DFT results

An O atom (bonded to 3 Al at 1.79 to 1.83 Å; 3.0 Å from the defect's centre; 2.3 Å into the amorphous Al2O3 from the interface) at an O dangling bond (backed by one Al) (charge +1; 0.2 Å into the amorphous Al2O3 from the interface) in a stack of 1L MoS2 covered by amorphous Al2O3 was studied in HSE06 on HSE06+D3(BJ) geometries (remark: one small model of the interface; atoms move off their sites), where its ground-state IAO charge of O equals -0.91 e.

Within DFT-HSE06, an O atom (bonded to 2 Si at 1.61 to 1.64 Å with an angle of 137°; 2.6 Å from the defect's centre; 5.4 Å into the amorphous SiO2 from the interface) at an O vacancy (charge 0; 4.7 Å into the amorphous SiO2 from the interface) in a stack of SiO2-capped Si0.75Ge0.25(110) pseudomorphically strained to silicon (remark: one small model of the interface) is found to have a ground-state IAO charge of O of -0.92 e.

An O atom (bonded to 2 Si at 1.63 Å with an angle of 131°; 4.9 Å from the defect's centre; 5.5 Å into the amorphous SiO2 from the interface) at an O vacancy (charge 0; 3.0 Å into the amorphous SiO2 from the interface) in a stack of a-SiO2/a-InGaZnO4 stack was studied in DFT-HSE06 (remark: one small model of the interface), where its ground-state IAO charge of O equals -0.92 e.

Within DFT-HSE06, an O atom (bonded to 2 Si at 1.62 to 1.64 Å with an angle of 177°; 2.6 Å from the defect's centre; 0.2 Å into the Si from the Si/SiO2 interface at the channel's lower face) at an O vacancy (charge 0; 0.9 Å into the amorphous SiO2 from the Si/SiO2 interface at the channel's lower face) in a stack of HfO2/SiO2 on Si(001) (remark: one small model of the interface) is found to have a ground-state IAO charge of O of -0.92 e.

Within DFT-HSE06, an O atom (bonded to 2 Si at 1.61 to 1.69 Å with an angle of 117°; 3.0 Å from the defect's centre; 0.4 Å into the amorphous SiO2 from the interface) at a Ge dangling bond (backed by two Si and one Ge) (charge -1; 1.0 Å into the Si0.5Ge0.5 from the interface) in a stack of SiO2 on fully relaxed (001) Si0.5Ge0.5 (remark: one small model of the interface; the alloy is an ordered stand-in) is found to have a ground-state IAO charge of O of -0.90 e.

Within DFT-HSE06, an O atom (bonded to 2 Al at 1.82 to 1.83 Å and 1 Ga at 1.90 Å; 0.9 Å into the amorphous Al2SiO5 from the interface at the Ga face (0001) of GaN) in a stack of Al2SiO5/GaN(0001) stack (remark: one small model of the interface) is found to have a ground-state IAO charge of O of -0.84 e.

An O atom (bonded to 3 Al at 1.77 to 2.01 Å; 4.1 Å from the defect's centre; 4.1 Å into the amorphous Al2O3 from the interface) at an O vacancy (charge +2; 5.2 Å into the amorphous Al2O3 from the interface) in a stack of a-Al2O3/a-InGa3Zn2O8 stack was studied in DFT-HSE06 (remark: one small model of the interface), where its ground-state IAO charge of O equals -0.88 e.

An O atom (bonded to 2 Si at 1.61 to 1.62 Å with an angle of 130°; 4.9 Å into the amorphous SiO2 from the interface) in a stack of SiO2 on Si(111) (model 2) was studied in DFT-HSE06 (remark: one small model of the interface), where its ground-state IAO charge of O equals -0.94 e.

An O atom (bonded to 2 Hf at 1.93 to 1.95 Å with an angle of 149°; 5.7 Å from the defect's centre; 4.8 Å into the amorphous HfO2 from the interface) at an O vacancy (charge 0; 1.7 Å into the amorphous HfO2 from the interface) in a stack of a-HfO2/a-Al2O3 stack was studied in DFT-HSE06 (remark: one small model of the interface), where its ground-state IAO charge of O equals -0.72 e.

An O atom (bonded to 2 Hf at 2.03 to 2.17 Å and 1 Zr at 2.12 Å; 5.8 Å into the orthorhombic Hf0.5Zr0.5O2 from the interface) in a stack of orthorhombic Hf0.5Zr0.5O2(100) on amorphous Al2O3 was studied in DFT-HSE06 (remark: one small model of the interface; the alloy is an ordered stand-in), where its ground-state IAO charge of O equals -0.79 e.

An O atom (bonded to 3 Al at 1.79 to 1.99 Å; 1.6 Å into the amorphous Al2O3 from the interface) in a stack of amorphous Al2O3 on SnO(001) was studied in HSE06 on HSE06+D3(BJ) geometries (remark: one small model of the interface), where its ground-state IAO charge of O equals -0.91 e.

Within DFT-HSE06, an O atom (bonded to 3 Al at 1.77 to 1.88 Å; 2.3 Å from the defect's centre; 3.7 Å into the amorphous Al2O3 from the interface) at interstitial H (charge -1; 2.2 Å into the amorphous Al2O3 from the interface) in a stack of a-Al2O3/a-SiO2 stack (remark: one small model of the interface; includes a wider rearrangement of the stack) is found to have a ground-state IAO charge of O of -0.91 e.

An O atom (bonded to 2 Si at 1.64 to 1.65 Å with an angle of 142°; 6.2 Å into the amorphous SiO2 from the interface at the Ga face (0001) of GaN) in a stack of SiO2 on the polar faces of GaN was studied in DFT-HSE06 (remark: one small model of the interface), where its ground-state IAO charge of O equals -0.91 e.

Within DFT-HSE06, an O atom (bonded to 1 H at 0.98 Å and 3 Zn at 2.00 to 2.09 Å; bonded to the added H; 5.3 Å into the amorphous InGaZn4O7 from the interface) at Sn on Zn's site with added H (charge +3; 3.3 Å into the amorphous InGaZn4O7 from the interface) in a stack of a-Al2O3/a-InGaZn4O7 stack (remark: one small model of the interface) is found to have a ground-state IAO charge of O of -1.12 e.

Within DFT-HSE06, an O atom (bonded to 2 Si at 1.61 to 1.62 Å with an angle of 144°; 4.7 Å from the defect's centre; 3.2 Å into the amorphous SiO2 from the interface at the Si face (0001) of 4H-SiC) at an O vacancy (charge 0; 5.4 Å into the amorphous SiO2 from the interface at the Si face (0001) of 4H-SiC) in a stack of nitrided SiO2 on the (0001) and (000-1) faces of 4H-SiC (remark: one small model of the interface) is found to have a ground-state IAO charge of O of -0.89 e.

An O atom (bonded to 2 Si at 1.67 Å and 1 La at 2.76 Å; 2.5 Å into the amorphous SiO2 from the interface) in a stack of a-La2O3/a-SiO2 stack was studied in DFT-HSE06 (remark: one small model of the interface), where its ground-state IAO charge of O equals -0.89 e.

Within DFT-HSE06, an O atom (bonded to 1 Si at 1.62 Å and 2 Zr at 2.20 to 2.28 Å; at the interface) in a stack of monoclinic ZrO2(001) on amorphous SiO2 (remark: one small model of the interface) is found to have a ground-state IAO charge of O of -0.89 e.

An O atom (bonded to 2 Si at 1.65 to 1.67 Å with an angle of 140°; 2.4 Å from the defect's centre; 2.7 Å into the amorphous SiO2 from the interface) at an O vacancy (charge 0; 4.0 Å into the amorphous SiO2 from the interface) in a stack of SiO2/Si3N4 stack was studied in DFT-HSE06 (remark: one small model of the interface), where its ground-state IAO charge of O equals -0.90 e.

Within DFT-HSE06, an O atom (bonded to 1 Si at 1.67 Å and 2 Hf at 2.12 to 2.32 Å; 3.0 Å from the defect's centre; 0.5 Å into the monoclinic HfO2 from the interface) at an O vacancy (charge 0; 1.8 Å into the monoclinic HfO2 from the interface) in a stack of m-phase HfO2(001) on an amorphous SiO2 layer (remark: one small model of the interface) is found to have a ground-state IAO charge of O of -0.87 e.

Within DFT-HSE06, an O atom (bonded to 3 In at 2.05 to 2.25 Å and 1 Hf at 2.26 Å; 0.7 Å into the amorphous In3GaZn2O8 from the interface) in a stack of amorphous HfO2 on amorphous In3GaZn2O8 (remark: one small model of the interface) is found to have a ground-state IAO charge of O of -0.82 e.

Within DFT-HSE06, an O atom (bonded to 3 In at 2.05 to 2.12 Å; 4.1 Å into the amorphous In2O3 from the interface) in a stack of a-HfO2/a-In2O3 stack (remark: one small model of the interface) is found to have a ground-state IAO charge of O of -0.85 e.

An O atom (bonded to 3 Zr at 2.04 to 2.18 Å; 1.3 Å into the amorphous ZrO2 from the SiO2/ZrO2 interface nearest the channel's lower face) in a stack of ZrO2/SiO2/Si(001) was studied in DFT-HSE06 (remark: one small model of the interface), where its ground-state IAO charge of O equals -0.81 e.

Within DFT-HSE06, an O atom (bonded to 2 Si at 1.67 to 1.69 Å and 1 Hf at 2.49 Å; 0.6 Å into the amorphous SiO2 from the SiO2/HfO2 interface nearest the channel's lower face) in a stack of HfO2/SiO2 on Si0.75Ge0.25(001) strained to Si (remark: one small model of the interface; the alloy is an ordered stand-in) is found to have a ground-state IAO charge of O of -0.91 e.

Within DFT-HSE06, an O atom (bonded to 1 H at 0.97 Å, 1 Ga at 1.84 Å and 1 In at 2.19 Å; bonded to the added H; 2.3 Å into the amorphous InGa3Zn2O8 from the interface) at C on O's site with added H (charge +4; spin moment 1 μB; 1.0 Å into the amorphous InGa3Zn2O8 from the interface) in a stack of a-HfO2/a-InGa3Zn2O8 stack (remark: one small model of the interface; includes a wider rearrangement of the stack; atoms move off their sites; a lower structure may be missing) is found to have a ground-state IAO charge of O of -0.73 e.